{"compound": "Ni2Al3", "space_group": "P-3m1", "system": "Sb migration by the vacancy mechanism, starting from Sb on Ni's site and a vacancy of Ni, whose lowest pair has Sb moved to Al's site", "method": "r2SCAN", "remark": "not checked against measurements; may not be converged with the cell's size; the host rearranges differently round the pair and the lone vacancy", "solute–vacancy binding enthalpy at 0 K (positive when the pair is bound) [eV]": 1.52}
{"compound": "amorphous InGaZnO_x (In/Ga/Zn molar ratio 5/1/3)", "system": "O atom (neighbours In at 2.07 Å (which has 5 O), In at 2.10 Å (5 O), In at 2.18 Å (5 O), In at 2.46 Å (6 O)), defect-free, quenched sample 5, 1 eV broadening, energy scale calibrated to ZnO's measured peak", "method": "r²SCAN with half a core hole", "remark": "not checked against measurements; a learned potential made the glass", "absolute height of the 1st of 2 peaks in the oxygen K-edge absorption spectrum [Mb]": 1.01, "O K-edge XAS intensity at the top of peak 2 of 2 (as a cross section) [Mb]": 1.23}
{"compound": "gaseous Mo(C9H14N2)(CO)5 (C9H14N2 has SMILES C=CCN1[C-]=[N+](CC=C)CC1)", "system": "from the crystal with space group P21/c, 4 formula units per primitive cell, hypothetical packing copied from the W analogue", "method": "rev-vdW-DF2", "dipole moment [D]": 8.54, "lowest vibrational frequency in the harmonic approximation [cm⁻¹]": 19, "⟨Mo–C⟩ [angstrom]": 2.077}
{"compound": "C on Si's site with added H near the interface of SiO2 on Si0.75Ge0.25(001) strained to Si", "system": "3.5 Å into the Si0.75Ge0.25 from interface 1", "method": "r2SCAN", "remark": "one site in one model; not checked against measurements", "H binding energy at fixed charge state q = 0 (free-atom reference, positive = bound) [eV]": 2.19, "Eb vs. free H atom (EF = EV of Si0.75Ge0.25, positive when bound) [eV]": 2.19, "BE w.r.t. free H atom (positive = bound, midgap EF in Si0.75Ge0.25) [eV]": 2.19, "H binding energy Eb (free-atom reference, positive if bound, EF at the Si0.75Ge0.25 CBM) [eV]": 2.38}
{"compound": "gas-phase ligand exchange between GeCl4 and BBr3 to form GeBrCl3 and BBr2Cl", "method": "PBE0-D3(BJ)//ωB97X-D3(BJ)", "remark": "not checked against measurements", "enthalpy barrier at 298 K with respect to the free reactants on the singlet potential energy surface [kJ mol⁻¹]": 91.1}
{"compound": "initially bare diamond(100), with symmetric dimers (2×1), after adsorbing 1.0 HF per nm²", "system": "1.01 nm² cell", "method": "r²SCAN+rVV10", "remark": "r2SCAN+rVV10's magnetism here may be an artefact; this method missed its lab check on level shifts", "valence-band maximum (VBM) of the upper half-slab on the absolute vacuum scale [eV]": -5.96, "LUMO level of the upper half of the slab relative to vacuum [eV]": -4.05}
{"compound": "amorphous InGaZnO_x (In/Ga/Zn molar ratio 4/1/1)", "system": "O atom (bonded to 2 In, 1 Ga and 1 Zn; 3.49 Å from the defect) at an O vacancy (charge 0; the missing O was bonded to 2 In, 1 Ga and 1 Zn; nearest metals Zn at 1.7 Å, Ga at 2.0 Å, In at 2.4 Å, In at 2.6 Å and Ga at 3.2 Å)", "method": "r2SCAN", "remark": "such values missed their lab check; a learned potential made the glass", "C_Q(¹⁷O) [MHz]": 2.45, "EFG asymmetry parameter η": 0.22}
{"compound": "bare wz-ZnO(10-10)", "system": "ligand transfer O* + GeF4 → O-GeF3* + F*, which hands F to a top Zn atom (originally bonded to 3 O), 1.34 nm² cell", "method": "rev-vdW-DF2//r²SCAN+rVV10", "remark": "not checked against measurements; a higher saddle may lie on the way; the saddle covers only a later part of the step", "energy barrier from the adsorbed state [eV]": 0.69, "TS energy relative to separated reactants [eV]": -1.44}
{"compound": "beta-gallium oxide", "space_group": "C2/m, #12", "system": "complex formed by Ca replacing Ga and Cl replacing O (CaGa–ClO), in its lowest form at each charge", "method": "HSE06", "remark": "the supercell may bias an open shell's anisotropy; not checked against measurements", "(+1/0) charge transition level above the VBM at -1.5% hydrostatic volume change [eV]": 0.467, "(+1/0) charge transition level above the VBM at +1.5% hydrostatic volume change [eV]": 0.515, "ε(+1/0) − E_VBM at -2% biaxial (001) strain [eV]": 0.479, "ε(+1/0) − E_VBM at +2% biaxial (001) strain [eV]": 0.403, "(+1/0) charge transition level above the VBM at -1% strain under uniaxial stress along [100] [eV]": 0.496, "(+1/0) charge transition level above the VBM at +1% strain under uniaxial stress along [100] [eV]": 0.483}
{"compound": "zinc-blende GaAs", "space_group": "F-43m", "system": "Zn on Ga's site next to a vacancy of As, charge +1, spin 1/2, about Cs symmetry, nucleus: Zn with 3 As at 2.39 Å, part of the defect, 4.26 Å from the atom with the most spin", "method": "DD-PBE0 on HSE06 geometries", "remark": "this charge is never the stable one", "⁶⁷Zn electric quadrupole coupling e²qQ/h [MHz]": 53.4, "spin density integrated over the atom's Voronoi cell [electrons]": 0.046}
{"compound": "bare InP(110)", "system": "O atom (bonded to H and C, and to In of the surface) of intact adsorbed iPrOH, coverage 0.68 per nm²", "method": "r²SCAN ΔSCF on r²SCAN+rVV10 geometries", "remark": "not checked against measurements", "O 1s core-level shift (CLS) vs. O bonded to H and C in gas-phase iPrOH [eV]": -0.66, "initial-state part of the O 1s shift (relative to O bonded to H and C in gaseous iPrOH) [eV]": 1.88, "final-state (screening) part of the O 1s shift (relative to O bonded to H and C in gaseous iPrOH) [eV]": -2.54}
{"compound": "amorphous InGaZnO_x (In/Ga/Zn molar ratio 3/1/2)", "system": "O atom (neighbours Ga at 1.89 Å (which has 4 O), Zn at 1.95 Å (4 O), Ga at 1.95 Å (5 O); 2.87 Å from the defect) at an O vacancy (charge +2; the missing O was bonded to 1 In, 1 Ga and 2 Zn; nearest metals Zn at 2.6 Å, Zn at 2.9 Å, Ga at 3.1 Å, In at 3.1 Å and In at 3.4 Å), 1 eV broadening, energy scale calibrated to ZnO's measured peak", "method": "r²SCAN with half a core hole", "remark": "not checked against measurements; a learned potential made the glass; includes a lasting rearrangement of the glass", "absolute height of the 1st of 2 peaks in the oxygen K-edge absorption spectrum [Mb]": 1.25, "O K-edge XAS intensity at the top of peak 2 of 2 (as a cross section) [Mb]": 0.46}
{"compound": "freestanding (100)-oriented ZrO2 thin film 6 cation layers thick, cut from the ferroelectric orthorhombic Pca2_1 phase", "system": "polar axis c, 1×2 cell, bare, doped with 2 Sm for Zr and 1 O vacancy per 51 Å² cell, dopants in the middle layers", "method": "PBEsol on r²SCAN+rVV10 geometries", "remark": "not checked against measurements; the doped film is only metastable; includes a rearrangement of a face", "Sm doping energy relative to bixbyite Sm2O3 as reactant and monoclinic ZrO2 as product [eV per Sm]": 0.625, "absolute change on doping in the vacuum-level difference between the two faces [eV]": 0.33}
{"compound": "SiO2(101) (α-cristobalite, 4.9 single silanols/nm²)", "system": "band of the O-H stretch of weakly hydrogen-bonded OH bonded to Si (the higher in wavenumber of 2 such; 2 modes per cell) at the reacting site before the step O-H* + Ir(EtCp)(cod) → O-Ir(cod)* + EtCpH (cod = 1,5-cyclooctadiene), 1.6 nm² cell", "method": "PBEsol", "remark": "not checked against measurements; rough, from few k-points", "per-cell infrared absorption intensity summed over x and y in the surface plane [km/mol]": 790}
{"compound": "amorphous In-Ga-Zn oxide (In:Ga:Zn = 2:1:3)", "system": "O atom (bonded to 2 Ga and 1 Zn; 3.23 Å from the defect) at interstitial H (charge +1; as a hydroxyl; nearest metals Ga at 2.4 Å, Zn at 2.6 Å, Zn at 2.7 Å, In at 2.7 Å and Ga at 3.0 Å)", "method": "r2SCAN", "remark": "such values missed their lab check; a learned potential made the glass", "C_Q(¹⁷O) [MHz]": 3.73, "EFG asymmetry parameter η": 0.82}
{"compound": "cubic yttrium oxide", "space_group": "Ia-3, #206", "system": "complex formed by N replacing O and N replacing O (NO–NO), charge -1, spin 1/2, about C2 symmetry, nucleus: Y with 5 O at 2.24 to 2.37 Å and 1 N at 2.28 Å, 2.28 Å from the atom with the most spin, mean of 2 alike", "method": "HSE06", "remark": "this charge is never the stable one; the isotropic part lacks core polarization", "yttrium-89 principal hyperfine coupling closest to zero [MHz]": 3.43, "⁸⁹Y principal hyperfine coupling constant (intermediate in magnitude) [MHz]": 4.17, "yttrium-89 principal hyperfine coupling of greatest magnitude [MHz]": 4.48}
{"compound": "β-Si3N4(0001) with 6.0 NH2 and 6.0 NH per nm²", "system": "band of the wag of NH2 bonded to Hf and Si (mixed with the skeletal bend at Si bonded to four N; the lower in wavenumber of 2 such; one mode per cell) at the reacting site after the step N-HfCl(NH2)2* + NH3 → N-Hf(NH2)3* + HCl (earlier: HfCl4 binds at N-H and loses Cl as HCl, then NH3 replaces the grafted group's Cl with NH2, releasing HCl (twice)), 1.5 nm² cell", "method": "rev-vdW-DF2", "remark": "not checked against measurements; the product may have lower forms; less sure, as it couples to atoms that were held", "absolute IR intensity A per cell (E-field perpendicular to the surface) [km/mol]": 5.2}
{"compound": "H diffusion along the coincidence interface of Ru(0001) with two sheets of graphene", "system": "matched at 13:16 surface cells, rotated by 13.9°, graphene strained by -1% and -1%", "method": "RPBE+D4", "remark": "the same calculation in r2SCAN missed its lab check; an idealized interface; its electronic state is unsure; its dispersion energy is unsure", "substitutional hydrogen energy relative to the most stable hydrogen state there [eV]": 1.34, "E(H_i) − E(most stable H state there) [eV]": 0.00}
{"compound": "Si (silicon)", "system": "Bi–vacancy pair (BiSi–VSi), in its lowest form at each charge", "method": "DD-r²SCAN", "remark": "the spin is unsure", "Ω_rel at q = 0 [Å3]": 2.6, "min. slope of formation energy vs. (001) biaxial tensile strain across orientational variants of the defect, charge 0 [meV/%]": -41, "maximum dE_f/dε over defect orientations for biaxial tensile strain in the (001) plane, charge state 0 [meV/%]": -10, "lowest slope of formation energy vs. tensile strain among defect orientations, uniaxial stress along [110], charge 0 [meV/%]": -37, "maximum ∂E_form/∂ε over orientations, uniaxial tension along [110] with lateral relaxation, charge state 0 [meV/%]": 8}
{"compound": "MoP (molybdenum phosphide)", "space_group": "P-6m2, #187", "system": "Ga diffusion via vacancies, on Mo's site, paired with a vacancy of Mo", "method": "optB86b-vdW on r²SCAN geometries", "remark": "not checked against measurements; a structure wasn't relaxed in its final electronic state", "solute–vacancy binding enthalpy at 0 K (positive when the pair is bound) [eV]": 0.42}
{"compound": "an extra Ir atom in amorphous TiO2", "system": "charge +1, Fermi level at mid-gap, mean over cells' lowest sites", "method": "HSE06 on r²SCAN geometries", "remark": "not checked against measurements; a learned potential made the glass", "E_sol (ref. free Ir atom) [eV]": -5.25}
{"compound": "amorphous In-Ga mixed oxide with a molar In-to-Ga ratio of 3:1", "system": "In atom (neighbours O at 2.12, 2.17, 2.18, 2.21, 2.22 and 2.32 Å; nearest metal In at 3.27 Å; 5.33 Å from the defect) at an O vacancy holding one H (charge 0; as H on metal; the missing O was bonded to 2 In and 1 Ga; nearest metals In at 2.0 Å, Ga at 2.2 Å, Ga at 2.9 Å, In at 3.3 Å and In at 3.6 Å)", "method": "HSE06 on r²SCAN geometries", "remark": "a learned potential made the glass; it may ionize in a larger cell; this form is never the stable one in HSE06", "spin-up minus spin-down s-electron count in the atomic PAW sphere [electrons]": 0.009, "p-orbital spin population in the atom's PAW sphere [electrons]": 0.002, "local d spin magnetization in the PAW sphere [electrons]": 0.001}
{"compound": "Os (osmium)", "space_group": "P63/mmc, #194", "system": "bound vacancy–carbon pair, C next to 5 Os", "method": "r2SCAN", "remark": "not checked against measurements", "vacancy trapping energy of interstitial carbon neglecting zero-point energy (positive when trapping is favorable) [eV]": 1.84, "vacancy trapping energy of interstitial carbon with zero-point correction (positive when trapping is favorable) [eV]": 1.85}
{"compound": "post-reaction complex of the ligand exchange WH(O)F3 + AlH3 → WH2(O)F2 + AlH2F in the gas phase", "system": "singlet", "method": "r²SCAN-D4//ωB97X-D3(BJ) (ωB97X-V for some structures)", "remark": "not checked against measurements", "H − H(separated reactants) at 298 K [kJ mol⁻¹]": -223.6}